DFT results

formula & space group & theory & result \\
\hline
LaRu2Al2B & P4/mmm & PBEsol+DMFT & largest long-lived d-shell local moment in the paramagnetic state 0.048 Bohr magnetons; largest instantaneous d-shell moment m$_{inst}$ 1.443 Bohr magnetons; quasiparticle mass enhancement 1.064 \\
L21 Co$_2$FeAl & - & PBEsol+DMFT & largest long-lived d-shell local moment in the paramagnetic state 2.544 Bohr magnetons; largest instantaneous d-shell moment m$_{inst}$ 2.761 Bohr magnetons \\